First-principles data

chalcopyrite AgGaS2 (space group I-42d), -4.5% biaxial strain in the (001) plane, other dimensions held by optB88-vdW → strain energy per atom 42.52 meV atom⁻¹, ⟨σ_∥⟩ (tension positive) -7.485 GPa
trigonal AlBN2 (space group P3m1), [11-20], [1-100] shear strain component = +6.75% by GGA-PBEsol → strain energy per atom 15.14 meV atom⁻¹, τ 8.142 GPa
CaTi2O4-type magnesium aluminium oxide, +1% axial strain along [001] at fixed cross-section by GGA-PBEsol → strain energy per atom 1.048 meV atom⁻¹, stress along the uniaxial loading direction (positive for tension) 3.864 GPa
orthorhombic Cs2AuCl (space group Cmcm), (001) biaxial strain, ε = +2.4% by BEEF-vdW (remark: doubtful: it relaxed to a cell whose proportions differ from the given one's by over 8%) → strain energy per atom 1.892 meV atom⁻¹, ⟨σ_∥⟩ (tension positive) 0.293 GPa